Calculated properties

Q: What does HSE give for Na substituting for K in K2LiAlH6 [Fm-3m] (1 in 8)?
A: The calculated widest gap in the density of states around E_F is 3.519 eV and the calculated energy gap between occupied and unoccupied states is 3.519 eV.

Q: What does HSE give for a Rb substitutional on K in KYRuH6 [F-43m, No. 216] (1 in 8)?
A: The calculated widest gap in the density of states around E_F is 3.581 eV and the calculated energy gap between occupied and unoccupied states is 3.581 eV.

Q: What does EAM (force field) give for the MgZr3Co2 (1 1 0) surface [P4/mmm, No. 123] (6.5 Å film)?
A: The surface energy per unit area is 1.71 J/m2.

Q: What does HSE give for a Se substitutional on P (site 2 of 3) in Ga4NP3 [R3m, No. 160] (1 in 12)?
A: The calculated widest gap in the density of states around E_F is 0.231 eV and the calculated energy gap between occupied and unoccupied states is 0.000 eV.

Task: estimate the r²SCAN result for a neutral vacancy on the Ru sublattice in LaRu2SiAs [I4mm, No. 107] (25-atom cell).
Answer: electronic density of states near the Fermi level (within about 0.4 eV) 0.468 states/eV per atom

Q: What does r²SCAN+rVV10 give for TiPtAl5 [P4/mmm]?
A: The mean atomic volume is 16.2 Å3/atom.

Task: estimate the GGA-PBEsol result for a Pb substitutional on Ga (11-fold site) in Mg7Ga4 [P-6m2, No. 187] (1 in 12).
Answer: substitution energy 0.42 eV

Task: estimate the GGA-PBEsol result for the (100) surface of YbAu3 [Pmmn] (4.9 Å film) (remark: doubtful).
Answer: electronic density of states near the Fermi level (within about 0.2 eV) 2.803 states/eV per atom

Task: estimate the AM05 result for a Si substitutional on N (6-fold site) in Mg3BN3 [P4/mmm, No. 123] (1 in 24) (remark: doubtful: the moment doesn't fit the electron count, so bands are partly filled on this k-mesh).
Answer: total magnetic moment per cell 1.103 μB and highest spin moment of any atom 0.197 μB

Q: What does GGA-PBEsol give for the LaTa2Ru3 (1 1 0) surface [P4/mmm, No. 123] (6.6 Å film)?
A: The calculated energy band gap is 0.00 eV.

Task: estimate the HSE result for a neutral vacancy on the N sublattice (next to 1 Al, 4 Sc and 1 Y) in YSc2AlN4 [Cmmm, No. 65] (32-atom cell) (remark: doubtful: the run may have ended in a false, metastable or unconverged electronic or spin state).
Answer: calculated widest gap in the density of states around E_F 0.479 eV and calculated energy gap between occupied and unoccupied states 0.000 eV

Task: estimate the LDA result for Ca5Ir3O12 [P-62m, No. 189].
Answer: electronic density of states near the Fermi level (within about 0.4 eV) 0.558 states/eV per atom